formula	case	method	remark	result
amorphous oxide of In and Ga in the atomic ratio 1:1	In atom (neighbours O at 2.00, 2.02, 2.10 and 2.14 Å; nearest metal In at 3.19 Å), defect-free, melt-quenched sample 4	r2SCAN	not checked against measurements; a learned potential made the glass	initial-state In 1s core-level shift (CLS) from the mean In binding energy in the defect-free film -0.49 eV
clean Si(001)-(2×1) surface with a nearby C atom in the nearest equivalent top site without a bond to the reaction site	reaction SiH4(g) → SiH3* + H* (dissociative adsorption) at the two atoms of one dimer (bare Si and bare Si), 2.36 nm² simulation cell	HSE06-D3(BJ)//r2SCAN+rVV10	r2SCAN+rVV10 missed its lab check on barriers	activation barrier relative to the adsorbed state 0.20 eV; transition-state energy relative to the separated reactants -0.26 eV; reverse activation barrier Ea(rev) 2.09 eV